| Compound | Symmetry | Method | E_f [eV/atom] |
|---|---|---|---|
| Al1 F6 Ga1 Rb2 | Fm-3m | r²SCAN | -3.11 |
| Cr1 K1 Mn2 O6 | Cmcm | r2SCAN+U | -2.09 |